DFT results

## orthorhombic Mg₂O₅W [Cmcm]
r²SCAN results
formation energy: -2.66 eV atom⁻¹

## Sr2CrO5 [C2/m]
r2SCAN+U results
formation energy: -2.56 eV atom⁻¹

## Ag2ZrTeO6 [R3]
r²SCAN results
formation energy: -1.55 eV atom⁻¹

## tetragonal Al₂S₂Te [I4₁md]
r²SCAN results
formation energy: -1.03 eV atom⁻¹

## rhombohedral FeLuO₄Zn [R3m]
HSE results
formation energy: -2.36 eV atom⁻¹

## hexagonal KNO₃Si₂ [P6₃22]
r²SCAN results
formation energy: -2.40 eV atom⁻¹

## MgMo2O4 [Fd-3m]
r2SCAN+U+rVV10 results
formation energy: -2.26 eV atom⁻¹

## orthorhombic FeGeTi [Ima2], nonmagnetic calculation
r²SCAN results
formation energy: -0.39 eV atom⁻¹

## juangodoyite C₂CuNa₂O₆
r2SCAN+rVV10 results
formation energy: -1.61 eV atom⁻¹

## cubic BaO₃Sc [Pm-3m]
r²SCAN results
formation energy: -3.05 eV atom⁻¹

## orthorhombic CuGd₂RbTe₄ [Cmcm]
r²SCAN results
formation energy: -1.36 eV atom⁻¹

## kröhnkite-type Na₂Cd(SO₄)₂·2H₂O
r2SCAN+rVV10 results
formation energy: -1.59 eV atom⁻¹